Calculated properties

Calculations on Cu2CdGeS2Se2 (Fmm2) (-3.6% biaxial strain in the (001) plane, other dimensions held) with SCAN+rVV10 yield an energy relative to the unstrained cell of 32.86 meV/atom and a mean in-plane stress, positive in tension of -6.982 GPa.

Calculations on PbSrBa2Se4 (#10) (+2.25% (001) biaxial strain) with GGA-PBEsol yield an energy relative to the unstrained cell of 6.215 meV/atom and a mean in-plane stress, positive in tension of 1.359 GPa.